First-principles data

At the rev-vdW-DF2//r2SCAN+rVV10 level, atomic N adsorbed on β-Si3N4(0001) with 6.0 Si-H and 6.0 NH per nm² (coverage 0.67 per nm², reacted: NH (with H from the surface, on Si)) (remark: not checked against measurements; other products may be lower) shows a reactive adsorption energy from the gas (negative if exothermic) of -4.12 eV.
According to r2SCAN-D4/SMD//B3LYP-D4, the Ge–F bond-breaking reaction of Ge(OH)3-F with H3PO4 in water (3 further explicit waters, etchant at 1 mol/L, associative path) (remark: this method missed its lab check; the change with temperature is unreliable) has a log10 of the Eyring rate per bond in s⁻¹ (80 °C, 1 mol/L of etchant) of 6.3.
According to PBE0-D3(BJ) on r2SCAN+rVV10 geometries, the reaction Sn-O + H2 → Sn-H + H-O of one molecule with one Sn-O bond in SnO2 in non-crystalline form (at one 2.05 Å bond picked for a low transition state, with the attacked Sn bonded to 5 O, and the leaving O to 3 Sn at angles of 102° and 131° to the bond) (remark: barely checked against measurements; a learned potential made the glass; other bonds change too; probably about 0.2 eV too low, to judge by coupled cluster on molecules; the search is unsure in glasses with a metal; reducing the cations instead may be far more favourable; the H passes by way of another atom; the attacked bond doesn't fully break) has a transition-state energy (relative to the free gas and the empty glass) of 0.32 eV and an activation barrier (from the molecule's lowest state beside the bond) of 0.17 eV.
At the ωB97M-V/C-PCM//B3LYP-D4 with no outer waters and a literature proton hydration energy level, H⁺ release from aqueous [Au(C3H3O4)(OH)(H2O)2]⁺ with elimination of H2O to form dissolved [Au(C3H2O4)(OH)(H2O)] (ligand, in any protonation state: malonate) (remark: the same calculation in ωB97M-V/SMD missed its lab check) shows a pKa at 25 °C of -10.6.
According to r²SCAN, Be_In at the P core of the perfect 60° dislocation in cubic InP (F-43m) (Burgers vector 1/2⟨110⟩, line along ⟨110⟩, glide plane (111), core structure: glide set, with a 5/7 ring and a single period, one defect per 16.7 Å of line) (remark: this method missed its lab check in Si; includes the potential of a charged line, which depends on the cell) has a binding energy to the dislocation (positive if they attract, Fermi level 63% of the way up the gap, charge +1 at the core and -1 in the bulk) of 0.48 eV and a binding energy to the dislocation (positive if they attract, charge -1) of 0.21 eV.
According to r2SCAN with semicore states, an O atom (bonded to 2 Ga and 1 Zn at 1.82 to 1.98 Å) in amorphous gallium-zinc oxide (1:5 Ga:Zn) (defect-free, quenched sample 3) (remark: such values missed their lab check; a learned potential made the glass) has a quadrupole coupling C_Q of ¹⁷O of 4.61 MHz.
According to HSE, NO on Se's site in free-standing monolayer InSe (remark: not checked against measurements) has a formation energy when neutral (from N2 gas, O2 gas and solid Se) of 1.71 eV.
According to r2SCAN on HSE06 geometries, a lanthanum atom occupying a zirconium lattice site paired with an oxygen vacancy in tetragonal ZrSiO4 (I41/amd) (charge 0, spin 1/2, about Cs symmetry) (remark: this charge is never the stable one) has a net spin on all the La atoms of 0.07 electrons, a net spin on all the O atoms of 0.31 electrons, a net spin on all the Si atoms of 0.55 electrons and a net spin on all the Zr atoms of 0.07 electrons.
According to r2SCAN+rVV10, the band of the C-H stretch of CH3 bonded to N (the 2nd highest in wavenumber of 3 such; 2 modes per cell) at the reacting site after the step Hf(NMe2)4 → Hf(NMe2)3* + NMe2* on p(2×2) buckled-dimer reconstruction of clean Ge(100) (1.3 nm² cell) (remark: not checked against measurements; the product may have lower forms) has an infrared intensity (per cell, field normal to the surface) of 4.6 km/mol.
According to r²SCAN, substitutional Al_Si at the coincidence-site interface of C54-structure TiSi2(001) with wurtzite-structure AlN(000-1) terminated by N (substituting for Si 0.9 Å from the interface plane, one solute atom per 0.79 nm², matched at 4:9 surface cells, rotated by 0.1°, AlN strained by 2.5% and 1.9%, with a the shortest axis and c the longest) (remark: not checked against measurements; an idealized interface, with no sites tried inside the AlN) has a segregation energy from a substitutional site in bulk TiSi2 (negative if bound) of -0.55 eV.
At the HSE level, a Si atom (bonded to 4 C at 1.81 to 1.90 Å; bonded to the added C; 5.8 Å into the 4H-SiC from the interface at the Si face (0001) of 4H-SiC) at interstitial C (charge -2; 6.6 Å into the 4H-SiC from the interface at the Si face (0001) of 4H-SiC) in a stack of SiO2 on the basal planes of 4H-SiC (remark: one small model of the interface) shows an intrinsic-atomic-orbital (IAO) charge of Si (ground state) of 1.13 e.
According to HSE, the oxygen-vacancy–nitrogen complex near the interface of a-SiO2-capped β-Ga2O3(-201) (1.0 Å into the β-Ga2O3 from interface 1) (remark: one site in one model) has a net spin moment (charge state -1) of 0.00 μB, a length of the N atom's shortest bond, to Ga (charge state -1) of 1.784 Å and an intrinsic atomic orbital (IAO) charge of the N atom (charge state -1) of -0.97 e.